Simulation summary

r2SCAN+rVV10//rev-vdW-DF2 predicts that the reaction Rh(EtCp)(cod)* → Rh(EtCp)* + cod* on Rh(111) precovered with 1.3 (EtCp) per nm² (1.57 nm² cell, cod: 1,5-cyclooctadiene) (remark: the same calculation in rev-vdW-DF2 missed its lab check on clean surfaces' barriers; any barrier to entering the layer is left out; DFT didn't follow the whole path; the slab's lower magnetic state isn't used) has an Ea,app (from the gas-phase reactant) of -0.01 eV. optB88-vdW//rev-vdW-DF2 gives the formation of C* and O* from surface-bound CO on the (110) facet of Mo with preadsorbed Cl at an areal density of 8.9 nm⁻² (1.12 nm² cell) (remark: the same calculation in rev-vdW-DF2 missed its lab check on clean surfaces' barriers; the barrier may be too high, as the path starts above the reactants' lowest state; any barrier to entering the layer is left out) an Ea,app (from the gas-phase reactant) of 0.46 eV. optB88-vdW//rev-vdW-DF2 predicts that the dissociation of adsorbed CH3CH(CH3)OH into CH3CH(CH2)OH* and H* on Ru(0001) bearing 1.3 2,4-dimethylpentadienyl per nm² (1.59 nm² cell, dmpd: 2,4-dimethylpentadienyl) (remark: the same calculation in rev-vdW-DF2 missed its lab check on clean surfaces' barriers; any barrier to entering the layer is left out) has an Ea,app (from the gas-phase reactant) of -0.05 eV.